Computed values

- SnO2 (P42/mnm) with I on 3.12% of the O sites (1.7×10²¹ cm⁻³), periodic array of neutral dopants, at the undoped r2SCAN lattice, site symmetry m, no spin-orbit coupling: TASK on r²SCAN geometries (remark: not checked against measurements; the host is distorted throughout the cell; another form is close in energy, and other methods may prefer it; the Fermi level is uncertain) Fermi level position with respect to the conduction band edge (EF − Ec) 1.421 eV
- [Ge(C2O4)2(OH)(H2O)]⁻ dissolved in water, octahedral, singlet, ligand bound by 4 carboxyl O; ligand, in any protonation state: oxalate: ωB97M-V/SMD//B3LYP-D4 with no outer waters highest occupied orbital eigenvalue εH -10.416 eV, lowest virtual orbital energy εL (possibly a diffuse state) 0.594 eV, implicit-solvent free energy of solvation -289.5 kJ/mol, dipole moment in the center-of-mass frame 13.55 D
- Zn2SnO4 (P4122) doped with 1.5×10^21 cm^-3 Al on Zn sites (6.25% substitution), periodic array of neutral dopants, site beside 6 O, at the undoped r2SCAN lattice, site symmetry 2, no spin-orbit coupling: HSE06 on r²SCAN geometries (remark: this method missed its lab check) EF − EV 4.465 eV, blue shift of the absorption edge 1.238 eV, m*_opt (electrons) 0.450 m_0, bare plasma frequency ωp 2.17 eV
- MgAl2O4 spinel (space group Fd-3m), interstitial Ni, with the pure elements as reservoirs: HSE06 (remark: a lower state may be missing; a hybrid suits this metal reservoir poorly; not checked against measurements) E_f(q = -2, EF = E_VBM) 20.18 eV